Within DFT-PBEsol, orthorhombic ZrMoIr₂Si₂ (space group Pmc2₁) (at 4 GPa) is found to have a cell volume per atom of 15 Å^3/atom. Within optB88-vdW, monoclinic PtNiGeSi (space group P2₁/m) (+2.25% shear strain between [001] and [010]) is found to have an electronic DOS in a window of about ±0.2 eV centered on the Fermi energy of 0.369 states/eV per atom. monoclinic TaSbO₅ (space group Pm) was studied in PET-MAD-S 1.6 (machine-learned potential), where its wavenumber of the lowest-lying optical phonon at the Brillouin zone centre (negative if imaginary) equals 59.78 cm⁻¹. Within DFT-PBE, hexagonal IrCuAl₆ (space group P6̄m2) (at 1.5 GPa) is found to have an electronic DOS in a window of about ±0.2 eV centered on the Fermi energy of 0.333 states/eV per atom. trigonal SnGeSi₄ (space group P3m1) was studied in DFT (r2SCAN), where its harmonic average of the effective mass of holes over crystal directions equals 0.171 m₀, its shear modulus (VRH average) equals 55.29 GPa, its aggregate Young's modulus Y (VRH) equals 134.4 GPa, its elastic constant C11 equals 158.0 GPa and its elastic constant C12 equals 41.21 GPa. Within DFT-PBE, D022 TaAl3 (space group I4/mmm) is found to have an elastic constant C13 of 56.39 GPa, an elastic constant C33 of 276.0 GPa, an elastic constant C44 of 103.1 GPa, a Hill-averaged Poisson ratio of 0.190, a vL (polycrystal) of 6.300 km/s and a transverse acoustic velocity vT in polycrystalline form of 3.899 km/s. tetragonal CsSrClI₂ (space group P4/mmm) was studied in DFT (LDA), where its computed VBM–CBM gap equals 3.6 eV. trigonal AlB₂Sb₃ (space group P3m1) was studied in DFT-PBE, where its electronic DOS in a window of about ±0.4 eV centered on the Fermi energy equals 0.345 states/eV per atom. Sr2ZrSnO6 (space group P4/mmm) was studied in DFT-PBE, where its compression modulus equals 149 GPa. Within MACE-MPA-0 (machine-learned potential), CaHfMoO6 (space group P312) is found to have a compression modulus of 93 GPa. tetragonal BaCaTi₂O₆ (space group P4/mmm) (-1.6% uniaxial strain along [110]) was studied in DFT-PBE, where its strain energy equals 2.835 meV per atom and its longitudinal stress in uniaxial tension (+) or compression (−) equals -4.414 GPa. orthorhombic TaNi₃Cu₃Ga (space group Pmmm) (-2.4% uniaxial strain along [100], other dimensions held) was studied in DFT-PBE, where its computed VBM–CBM gap equals 0.0 eV. Within PBE+D3(BJ), trigonal HfSnS₂Se₂ (space group P3m1) (-3% biaxial strain in the (0001) plane) is found to have a harmonic average of the effective mass of holes over crystal directions of 0.335 m₀, a strain energy of 20.99 meV per atom and an average in-plane stress (tensile positive) of -4.938 GPa. 10H-SiC (space group P3m1) (at 10 GPa) was studied in DFT-PBEsol, where its computed minimum vertical band gap equals 3.009 eV. As measured, SiC (3C, F-43m) at ambient pressure has a smallest direct gap of 6.0 eV (298 K). Within HSE06@PBE, trigonal BeCd₃S₂Se₂ (space group P3m1) (-0.5% biaxial strain in the (11-20) plane) is found to have a computed minimum vertical band gap of 1.825 eV. Within PBEsol+D3, rhombohedral InGaS₂ (space group R3m) is found to have a computed minimum vertical band gap of 0.915 eV.